Computed values

Ti on Hf's site in a stack of monoclinic HfO2(010) between TiN(001) electrodes with 3.7 more O per nm², 3.2 Å from the electrode's outer plane at interface 1, in the monoclinic HfO2, at a site bonded to 6 O, 9.4×10¹³ per cm² | hybrid DFT (HSE06) (remark: one site in one model; only its sign was checked against measurements) | electron Schottky barrier shift (positive if the effective work function rises) 0.02 eV
substitutional Ti on the Zr site in the TiN(001)/m-ZrO2(010)/TiN(001) metal–insulator–metal stack, interface #1, 2.0 Å from the electrode's outermost atomic layer, first shell of 1 N and 6 O, 9.2×10¹³/cm² | hybrid DFT (HSE06) (remark: one site in one model; only its sign was checked against measurements) | electron Schottky barrier shift (positive if the effective work function rises) 0.33 eV
a Ti vacancy in a stack of monoclinic HfO2(001) between Ti3AlC(001) electrodes, in the electrode's outer plane at interface 1, at a site bonded to 4 Al + 1 C + 1 O, 7.5×10¹³ per cm² | hybrid DFT (HSE06) (remark: one site in one model; includes another atom's leaving its site; another form of the defect shifts it differently; run without spin; only its sign was checked against measurements) | electron Schottky barrier shift (positive if the effective work function rises) 0.03 eV
Al on Hf's site in a stack of amorphous HfO2 between TaN(001) electrodes, 2.4 Å from the electrode's outer plane at interface 1, at a site bonded to 1 N + 6 O, 8.0×10¹³ per cm² | LAK (remark: one site in one model; includes another atom's leaving its site; includes a wider rearrangement of the stack; only its sign was checked against measurements) | electron Schottky barrier shift (positive if the effective work function rises) -0.10 eV
O_i in an Pt(111)/a-HfO2/Pt(111) stack, 1.7 angstrom from the electrode's outer atomic plane at interface no. 1, 9.9×10¹³ per square centimetre | DFT (PBEsol) (remark: one site in one model; the defect moves or rebonds away from this site; includes a wider rearrangement of the stack; only its sign was checked against measurements) | electron Schottky barrier shift (positive if the effective work function rises) -0.07 eV
interstitial F in a stack of amorphous Al2O3 between TaN(001) electrodes with 4.8 more O per nm², 2.0 Å from the electrode's outer plane at interface 1, 8.0×10¹³ per cm² | hybrid DFT (HSE06) (remark: one site in one model; another form of the defect shifts it differently; only its sign was checked against measurements) | electron Schottky barrier shift (positive if the effective work function rises) 0.12 eV
vacant O site in a stack of non-crystalline Al2O3 between Ru(0001) contacts, in a-Al2O3, 3.6 Å from the outermost atomic plane of the electrode at interface 2, coordinated by 3 Al, 10.5×10¹³ cm⁻² | LAK (remark: one site in one model; only its sign was checked against measurements) | electron Schottky barrier shift (positive if the effective work function rises) 0.05 eV
an O vacancy in a stack of monoclinic HfO2(010) between W(110) electrodes, 4.2 Å from the electrode's outer plane at interface 1, in the monoclinic HfO2, at a site bonded to 3 Hf, 9.4×10¹³ per cm² | LAK (remark: one site in one model; only its sign was checked against measurements) | electron Schottky barrier shift (positive if the effective work function rises) -0.05 eV
C substituting for O in an orthorhombic Hf0.5Zr0.5O2 capacitor with W(001) electrodes, topmost electrode plane facing the oxide at interface 1, 2 Hf + 1 W ligands, Ns = 7.5×10¹³ cm⁻² | DFT (PBEsol) (remark: one site in one model; the defect moves or rebonds away from this site; the oxide holds a little charge at the Fermi level; only its sign was checked against measurements) | electron Schottky barrier shift (positive if the effective work function rises) 0.02 eV
O vacancy in an Mo(110)/amorphous Al2O3/Mo(110) stack with 6.2 more O per nm², in a-Al2O3, 3.9 Å from the outermost atomic plane of the electrode at interface 2, coordinated by 3 Al, 8.9×10¹³ cm⁻² | hybrid DFT (HSE06) (remark: one site in one model; includes a wider rearrangement of the stack; only its sign was checked against measurements) | electron Schottky barrier shift (positive if the effective work function rises) -0.40 eV
aluminum substituted for molybdenum in a stack of amorphous SiO2 sandwiched between Mo(110) electrodes with 1.8 extra oxygen atoms per square nanometer, topmost electrode plane facing the oxide at interface 1, 6 Mo + 2 O ligands, Ns = 8.9×10¹³ cm⁻² | LAK (remark: one site in one model; includes a wider rearrangement of the stack; only its sign was checked against measurements) | electron Schottky barrier shift (positive if the effective work function rises) 0.00 eV
O vacancy in an W(110)/amorphous Al2O3/W(110) stack with 6.2 more O per nm², interface #2, 1.4 Å from the electrode's outermost atomic layer, first shell of 1 Al and 3 W, 8.8×10¹³/cm² | DFT (PBEsol) (remark: one site in one model; only its sign was checked against measurements) | electron Schottky barrier shift (positive if the effective work function rises) -0.02 eV